Calculated properties

compound, symmetry, case, theory, remark, effective mass of electrons [mₑ]
ordered In0.4Ga0.6P, No. 160, -, AM05, -, 0.12
Si2CO6, No. 21, -, DFT (PBEsol), -, 0.54
PbSi2N4, No. 11, -, SCAN, -, 0.40
Y2Bi2Se3Te3, Cm, -3% biaxial strain in the (100) plane, PBE+D3(BJ), doubtful, 0.60
RbLaSn2O6, No. 121, -, DFT (PBEsol), -, 0.33
ordered Cd0.5Hg0.5S, No. 8, +1% uniaxial strain along [100], DFT (r2SCAN), -, 0.08
ordered Ba0.5Sr0.5TiO3, No. 123, -, GLLB-SC, -, 0.76
LiCuH2, No. 122, -, DFT (PBE), -, 0.62